MgSiP2 (Pna21), (010) surface, 8.1 Å film by DFT (PBEsol) → electron affinity (EA) 4.07 eV
ordered Mg0.25Zn0.75O (#38) by DFT (PBEsol) → volume per atom 12.3 Å3/atom
cristobalite-type GeO2(001) surface (#92), film thickness 5.4 Å by HSE06@PBE → electron affinity (EA) 5.65 eV
low quartz (SiO2), (0001) surface, film thickness 9.1 Å by DFT-LDA → VBM depth below vacuum 8.62 eV; vs experiment: SiO2 (amorphous): ionisation energy = 9.4 eV
PbS (P63mc), (11-20) surface, 4.1 Å film by r2SCAN meta-GGA → surface energy 0.24 J/m²
CdZn2S3(100) surface (#119), film thickness 7.9 Å by HSE06 hybrid DFT → VBM depth below vacuum 6.63 eV
cubic SrZrO3 by DFT (PBE) → cell parameter a 4.172 Å, density 5.187 g/cm3, mean nearest-neighbour (NN) spacing 2.259 Å, average distance from Sr to its 12 nearest neighbors 2.950 Å; vs experiment: a = 4.154 Å (cubic perovskite), density = 5.48 g/cm³ (cubic, theoretical density)
CaNiZnP2 (I-4m2), Pt substituting for Ni, 1 in 5 by DFT (PBEsol) → ΔE_sub -0.08 eV